{"compound": "Ba2IrO4", "space_group": "I4/mmm", "system": "Te substituting for Ir, 1 in 5", "method": "HSEsol", "average DOS within approximately ±0.4 eV of the Fermi level [states/eV per atom]": 0.207}
{"compound": "Cr5 V3", "space_group": "P4/mmm", "system": "Vac_Cr× center (next to 8 V), 32 atoms/cell", "method": "MS-PBEl", "average DOS within approximately ±0.4 eV of the Fermi level [states/eV per atom]": 0.760}
{"compound": "Hf2 Pd9 Sn1", "space_group": "P4/mmm", "system": "Pd_Hf× center, 24 atoms/cell", "method": "r2SCAN-L", "average DOS within approximately ±0.4 eV of the Fermi level [states/eV per atom]": 0.525}
{"compound": "Bi1 Y1 Zr1", "space_group": "I4/mmm", "system": "Sb_Bi center, 1 out of 10", "method": "DFT-LDA", "average DOS within approximately ±0.4 eV of the Fermi level [states/eV per atom]": 0.971}
{"compound": "C3 Si2 Ta1", "space_group": "Cm", "system": "V_Si× center (site 2 of 4), 36 atoms/cell", "method": "hybrid DFT (HSE06)", "average DOS within approximately ±0.4 eV of the Fermi level [states/eV per atom]": 0.136}
{"compound": "Al4 La2 Mg1 Zn3", "space_group": "C222", "system": "Hg_Al center (site 1 of 3), 1 out of 12", "method": "hybrid DFT (HSE06)", "average DOS within approximately ±0.4 eV of the Fermi level [states/eV per atom]": 0.286}
{"compound": "hexagonal MnCoGe", "space_group": "P6₃/mmc", "system": "Pd_Co center, 1 out of 12", "method": "DFT (r2SCAN)", "average DOS within approximately ±0.4 eV of the Fermi level [states/eV per atom]": 0.445, "spin polarization P close to the Fermi level [%]": -13.83, "net spin magnetization integrated over the cell [Bohr magnetons]": 51.79, "largest on-site spin moment [Bohr magnetons]": 3.714}
{"compound": "S3 Se1 Ta8", "space_group": "I4mm", "method": "rev-vdW-DF2", "average DOS within approximately ±0.4 eV of the Fermi level [states/eV per atom]": 0.552, "ΔE_mix vs. P4/nmm Ta₂Se and P4/nmm Ta₂S [meV atom⁻¹]": 4.201}
{"compound": "HfPtGa", "space_group": "P-62c", "system": "Sc substituting for Hf, 1 in 12", "method": "DFT (PBEsol)", "average DOS within approximately ±0.4 eV of the Fermi level [states/eV per atom]": 0.368}
{"compound": "Ga1 Pt6 Ti1", "space_group": "P4/mmm", "system": "Au_Pt center (next to 2 Ga, 8 Pt and 2 Ti), 1 out of 24", "method": "r2SCAN+SOC", "average DOS within approximately ±0.4 eV of the Fermi level [states/eV per atom]": 0.435}
{"compound": "Bi1 O2 Y2", "space_group": "I4/mmm", "system": "Hf_Y center, 25% Hf doping", "method": "DFT (PBEsol)", "remark": "doubtful: the average over energy may be far from the value at the Fermi level itself, and can even change the other way", "average DOS within approximately ±0.4 eV of the Fermi level [states/eV per atom]": 0.213}
{"compound": "Ru1 W3", "space_group": "Pm3̄n", "system": "Nb_W center, 1 out of 24", "method": "DFT-LDA", "average DOS within approximately ±0.4 eV of the Fermi level [states/eV per atom]": 0.962}
{"compound": "Al5 Cu1 Fe1 La1", "space_group": "C2", "method": "DFT (r2SCAN)", "average DOS within approximately ±0.4 eV of the Fermi level [states/eV per atom]": 0.496}
{"compound": "Ir1 Y1 Zn1", "space_group": "P31m", "method": "r2SCAN+SOC", "average DOS within approximately ±0.4 eV of the Fermi level [states/eV per atom]": 0.466}
{"compound": "Hf3 S2 Se1 Te3", "space_group": "Cm", "system": "V_Hf× center (next to 3 S, 2 Se and 1 Te), 27 atoms/cell", "method": "optB88-vdW", "remark": "doubtful: the cell, or its vacuum, may be too small for this result", "average DOS within approximately ±0.4 eV of the Fermi level [states/eV per atom]": 0.066}
{"compound": "Cu1 Pd1 Sc2", "space_group": "P4/mmm", "method": "r2SCAN+SOC", "average DOS within approximately ±0.4 eV of the Fermi level [states/eV per atom]": 0.688}
{"compound": "Bi1 F6 Ni1", "space_group": "R3̄", "method": "hybrid DFT (HSE06)", "average DOS within approximately ±0.4 eV of the Fermi level [states/eV per atom]": 0.080, "largest on-site spin moment [Bohr magnetons]": 1.717}
{"compound": "L12 Fe₃Ge", "system": "Pt_Ge center, 1 out of 8", "method": "PBEsol+SOC", "average DOS within approximately ±0.4 eV of the Fermi level [states/eV per atom]": 0.841, "net spin magnetization integrated over the cell [Bohr magnetons]": 52.71, "largest on-site spin moment [Bohr magnetons]": 2.207, "maximum absolute local orbital moment [Bohr magnetons]": 0.056}
{"compound": "Cu1 Pd7", "space_group": "Fm3̄m", "system": "Co_Cu center, 1 out of 4", "method": "MS-B86bl", "remark": "doubtful", "average DOS within approximately ±0.4 eV of the Fermi level [states/eV per atom]": 1.176, "net spin magnetization integrated over the cell [Bohr magnetons]": 11.96}
{"compound": "Mg1 Y2 Zn3", "space_group": "P3̄m1", "system": "Sr_Y center (site 3 of 3), 1 out of 12", "method": "HISS", "average DOS within approximately ±0.4 eV of the Fermi level [states/eV per atom]": 0.387}
{"compound": "B2 Cr5 Ge1", "space_group": "I4/mcm", "system": "V_B× center, 32 atoms/cell", "method": "SCAN", "average DOS within approximately ±0.4 eV of the Fermi level [states/eV per atom]": 0.935}
{"compound": "Ba3 Na1 O9 Ta2", "space_group": "P3̄m1", "system": "V_Ta× center, 45 atoms/cell", "method": "HISS", "average DOS within approximately ±0.4 eV of the Fermi level [states/eV per atom]": 0.429}
{"compound": "Ta4Co3IrGe4", "space_group": "Pm", "method": "DFT (PBEsol)", "average DOS within approximately ±0.4 eV of the Fermi level [states/eV per atom]": 0.492, "ΔE_mix vs. Pnma TaCoGe and Pnma TaIrGe [meV atom⁻¹]": 3.878}
{"compound": "Ir1 Ni4 Pd3 Si8", "space_group": "Cm", "system": "V_Ni× center (site 2 of 3), 32 atoms/cell", "method": "HISS", "average DOS within approximately ±0.4 eV of the Fermi level [states/eV per atom]": 0.223}
{"compound": "rhombohedral Mn₅Al₈", "method": "DFT (r2SCAN)", "average DOS within approximately ±0.4 eV of the Fermi level [states/eV per atom]": 0.479, "spin polarization P close to the Fermi level [%]": -24.86, "largest on-site spin moment [Bohr magnetons]": 3.378}
{"compound": "Sr2Pd4CuGa3", "space_group": "P-4m2", "system": "Zn substituting for Pd (site 1 of 3), 25% Zn", "method": "hybrid DFT (HSE06)", "average DOS within approximately ±0.4 eV of the Fermi level [states/eV per atom]": 0.367}
{"compound": "Pd1 Pt3 Si4", "space_group": "Pm", "method": "AM05", "average DOS within approximately ±0.4 eV of the Fermi level [states/eV per atom]": 0.261}
{"compound": "Sr3Mg2In9", "space_group": "C2/m", "system": "Ge substituting for In (8-fold site), 1 in 18", "method": "r2SCAN+rVV10", "average DOS within approximately ±0.4 eV of the Fermi level [states/eV per atom]": 0.357}
{"compound": "Ca1 Hf3 N4", "space_group": "P6₃/mmc", "system": "Hfᵢ× center, 48 atoms/cell", "method": "DFT (PBEsol)", "average DOS within approximately ±0.4 eV of the Fermi level [states/eV per atom]": 0.248}
{"compound": "Nb2 S5 Te3 W2", "space_group": "Cm", "system": "Br_S center (site 2 of 5), 1 out of 10", "method": "r2SCAN+D3(BJ)", "remark": "doubtful: the cells may differ in a second way, such as a distortion that only some of them made, so their differences needn't come from the stated change", "average DOS within approximately ±0.4 eV of the Fermi level [states/eV per atom]": 0.340}
{"compound": "Mg2Hf2Zn3Cd", "space_group": "Fmmm", "method": "BLYP", "average DOS within approximately ±0.4 eV of the Fermi level [states/eV per atom]": 0.418}
{"compound": "Fe1 Ir3", "space_group": "Pm3̄m", "method": "DFT (r2SCAN)", "average DOS within approximately ±0.4 eV of the Fermi level [states/eV per atom]": 0.860, "spin polarization P close to the Fermi level [%]": 23.40}